Eu₂Co₃RuSi₄ in C222, no. 21 by DFT-PBEsol → mean atomic volume 15.3 Å3/atom
Si₂CSn in Ama2, no. 40 by DFT-PBEsol → mean atomic volume 17.1 Å3/atom
Hf4AlC2Te in P-6m2 by PET-OMat-S (machine-learned potential) → mean atomic volume 17.3 Å3/atom
Cs₂BaHg₂S₄ in C2/m, no. 12 by PET-OMAD-S (machine-learned potential) → mean atomic volume 31.0 Å3/atom